Calculated properties

r2SCAN meta-GGA run on Y2ReFe3 in #166 finished: E_f = -0.01 eV per atom
r2SCAN meta-GGA run on BaI2 in #136 finished: E_f = -2.02 eV per atom [experiment: BaI2 (Pnma): formation enthalpy = -602 kJ/mol, or -2.08 eV/atom (298 K)]
r2SCAN+rVV10 run on Fe2PdS4 in Pmn21 finished: E_f = -0.45 eV per atom
r2SCAN meta-GGA run on In3WN5 in P63/mmc finished: E_f = 0.06 eV per atom
r2SCAN+rVV10 run on MgCoTe3 in #31 finished: E_f = -0.47 eV per atom
GGA-PBEsol run on CaTi2V2N5 in #12 finished: E_f = -1.34 eV per atom
r2SCAN+rVV10 run on La2WO6 in #61 finished: E_f = -3.30 eV per atom [experiment: La2WO6 (phase not stated): formation enthalpy = -2807 kJ/mol]
r2SCAN meta-GGA run on Na5RuO4 in #12 finished: E_f = -1.42 eV per atom
r2SCAN+U run on Li3MgNiCrMo2O8 in C222 finished: E_f = -2.13 eV per atom
r2SCAN meta-GGA run on Sr2ZnO2(SeO4) in P21/c finished: E_f = -2.01 eV per atom
r2SCAN+U+rVV10 run on Cu2CoSbO5 in #5 finished: E_f = -1.15 eV per atom
r2SCAN meta-GGA run on AcFeO3 in #74 finished: E_f = -2.79 eV per atom
r2SCANh run on AgBS2 in #122 finished: E_f = -0.35 eV per atom
r2SCAN+rVV10 run on ZrAs2O5 in #60 finished: E_f = -2.17 eV per atom
r2SCAN meta-GGA run on PtSiO4 in #30 finished: E_f = -1.65 eV per atom
r2SCAN meta-GGA run on ZrAgIn in #216 finished: E_f = -0.15 eV per atom